DFT results

We ran RPBE on a single manganese adatom at an A-type step, with its square microfacet, on Ag(111) (remark: the adatom is metastable, as it's lower once it enters or rearranges the surface) and found that its energy at the step's foot relative to the terrace is -0.530 eV.